Simulation summary

Within r2SCAN meta-GGA, the (110) surface of Pt4Ni (I4/m) (4.3 Å film) is found to have a density of states N(E) averaged over approximately EF ± 0.2 eV of 1.247 states/eV per atom, a DOS spin polarization near EF of -53.03 % and a largest on-site spin moment of 1.148 μ_B.
A (001) film of CrP4 (about 11 Å thick) was studied in r2SCAN meta-GGA (remark: doubtful), where its density of states N(E) averaged over approximately EF ± 0.2 eV equals 0.195 states/eV per atom, its DOS spin polarization near EF equals -3.80 % and its largest on-site spin moment equals 2.157 μ_B.
a (100)-oriented Rh₅Ti surface (Cmmm) (thickness t = 5.7 Å) was studied in vdW-DF3-opt1, where its density of states N(E) averaged over approximately EF ± 0.2 eV equals 1.488 states/eV per atom.
Co₂MoTi₃Si₃ (Amm2) was studied in r2SCAN meta-GGA, where its density of states N(E) averaged over approximately EF ± 0.2 eV equals 0.542 states/eV per atom.
Fe₂Si (P3̄m1) was studied in HSE06 hybrid DFT, where its density of states N(E) averaged over approximately EF ± 0.2 eV equals 0.334 states/eV per atom, its DOS spin polarization near EF equals -24.05 % and its largest on-site spin moment equals 2.980 μ_B.
Within DFT (PBEsol), the (010) surface of Nb2C (Pnma) (9.2 Å film) is found to have a density of states N(E) averaged over approximately EF ± 0.2 eV of 0.590 states/eV per atom.
Within HSE06 hybrid DFT, a (110) surface slab of MnTa (approximately 13 Å thick, with Ru on the outermost Mn sites) is found to have a density of states N(E) averaged over approximately EF ± 0.2 eV of 0.320 states/eV per atom.
WPd3 (I4/mmm) was studied in r2SCAN meta-GGA, where its density of states N(E) averaged over approximately EF ± 0.2 eV equals 0.617 states/eV per atom and its average vF equals 4.168 10⁵ m/s.